crystal; functional; C-C distance in the transition state (breaking bond) [Å]; magnitude of the transition state's imaginary frequency (rigid slab) [cm-1]; net Bader charge on the adsorbate in the transition state [e]; zero-point correction to the forward barrier [eV]
dissociation step *CH3CO → *CH3 + *CO on the (111) facet of Rh; rev-vdW-DF2; 1.87; 478; -0.37; -0.10